First-principles data

[GGA-PBEsol] Pd2ZnIn2, (100) film, about 10 Å thick (on the ordered crystal's own axes), with Tl for the outermost In: E_vac − E_F = 4.39 eV
[r2SCAN+SOC] AlIn5N4As2 in P3m1, Pb_In defect (site 1 of 5), 1 in 15: average DOS within approximately ±0.4 eV of the Fermi level = 0.134 states/eV per atom
[GGA-PBEsol] Ga4Ir2RuSr in R-3m: average DOS within approximately ±0.4 eV of the Fermi level = 0.411 states/eV per atom
[r²SCAN] Ir6WTa in P4/mmm: cell length a = 5.496 angstrom, lattice constant c = 3.881 angstrom
[r2SCAN-L] Y3MgN in Pm-3m, v_Mg (q = 0) defect, 40-atom cell, from the pure elements (remark: doubtful: it includes the strain energy of another functional's geometry): formation enthalpy = 2.39 eV
[PET-OMat-S (machine-learned potential)] GaFe2 in P21/m: mean atomic volume = 12.5 Å³/atom
[GGA-PBEsol] AuYMg2 in Cmcm: average DOS within approximately ±0.2 eV of the Fermi level = 0.615 states/eV per atom, G_H = 23.66 GPa, VRH Young's modulus = 63.30 GPa, VRH Poisson's ratio = 0.337, isotropic aggregate V_P = 3.933 km s⁻¹, shear sound speed (polycrystalline) = 1.948 km s⁻¹
[DFT-LDA] SiSe2 in P21/c, Sn_Si defect (site 2 of 2), 1 in 8: computed largest energy gap near the Fermi level = 1.622 eV, computed HOMO-LUMO gap = 1.622 eV; vs measured: undoped SiSe2 (phase not stated): band gap = 2.4 eV
[GGA-PBEsol] La2Ni2Au in Cmmm, (100) surface, 7.8 Å film: E_vac − E_F = 3.26 eV
[r²SCAN] GaCoIrSc(1 1 0) surface in F-43m, 10.7 Å film (remark: doubtful): E_vac − E_F = 4.16 eV
[r²SCAN] Rh14FeMo in P4/mmm (remark: doubtful): cell length a = 5.392 angstrom, lattice constant c = 7.572 angstrom
[GGA-PBEsol] K5HBr4(1 0 0) surface in I4/mmm, 9.2 Å film: E_vac − E_CBM = 1.56 eV
[r2SCAN+rVV10] Cr4Mo(1 0 0) surface in I4/m, 16.1 Å film: surface formation energy = 3.81 J/m²
[HSE] Mn5Si3-type Y5Si3, Na_Y defect (15-fold site), 1 in 20: substitutional energy = 1.89 eV
[r2SCAN+D3(BJ)] BiTeCl in P63mc, two-dimensional crystal, 1 layer (remark: doubtful): E_vac − E_CBM = 3.99 eV
[DFT-LDA] Al3Ga5P5As3 in Pm, S_P defect (site 5 of 5), 1 in 10 (remark: doubtful: it includes the strain energy of another functional's geometry): substitutional energy = 0.02 eV